Simulation summary

[DFT (r2SCAN)] YCo2Sb2 [I4/mmm]: average Bader volume per Y atom = 16.9 Å3, average Bader volume per Co atom = 14.8 Å3, average Bader volume per Sb atom = 25.0 Å3
[DFT (r2SCAN)] rhombohedral N₆Sc₈Zr [R3̄]: absorption cross section per unit volume of a small sphere in water from 400 to 700 nm = 33 μm²/μm³, absorption cross section per unit volume of a small sphere in water from 700 to 1350 nm = 7.8 μm²/μm³
[hybrid DFT (HSE06)] monoclinic GaNaO₈Se₂ [C2/m]: theoretical band gap = 4.77 eV
[r2SCAN+rVV10] orthorhombic KTe₃YZn [Cmcm]: theoretical lowest direct bandgap including spin-orbit interaction = 1.51 eV
[r2SCAN+U shifted to the HSE06 gap] triclinic BaF₈Na₂W [P1̄]: refractive index for 589 nm light polarised at an angle of 44° to the b-axis = 1.49, 589 nm refractive index for polarization 27° off the c-axis = 1.52, refractive index at 589 nm in a direction 34° from the a axis = 1.54
[DFT (r2SCAN)] tetragonal Pd₄Sn₃Sr₂Y [P4̄m2]: width of the photon-energy range with hyperbolic dispersion = 0.00 eV, mean ε2 over 800–2500 nm (interband only, no Drude term) = 33
[DFT (r2SCAN)] trigonal CsNb₆S₈ [P3̄]: principal EFG component Vzz at the Cs site = 15.7 ×10²¹ V/m², asymmetry parameter η of the Cs EFG tensor = 0.00, unsigned quadrupole coupling constant (QCC) of Cs = 1.30 MHz, highest pure quadrupole resonance frequency of cesium = 0.279 MHz, principal EFG component Vzz at the Nb site = -3.89 ×10²¹ V/m², asymmetry parameter η of the Nb EFG tensor = 0.60
[DFT (r2SCAN)] monoclinic PSe₅Zr₄ [C2/m]: Re(ε) at 633 nm = 2.2, optical dielectric constant (imaginary part, 633 nm) = 16